Calculated properties

At the r2SCAN + harmonic transition-state theory level, a Si dangling bond backed by two Si and one O near the SiO₂/Si₀.₇₅Ge₀.₂₅(001) interface, with the Si₀.₇₅Ge₀.₂₅ strained to Si (0.7 Å into the Si0.75Ge0.25 from interface 2, total charge 0, reaction: Si• + H2 → Si-H + H) (remark: one path at one site in one model; the released atom ends up bonded, not free; only H's modes are counted; no tunnelling; the same calculation in HSE06 missed its lab check) shows a factor by which the forward reaction is faster with hydrogen than with deuterium at 125 °C of 4.7, a factor by which the forward reaction is faster with hydrogen than with deuterium at 400 °C of 2.9, a k_r,H/k_r,D at 125 °C of 3.6 and a k_r,H/k_r,D at 400 °C of 2.2.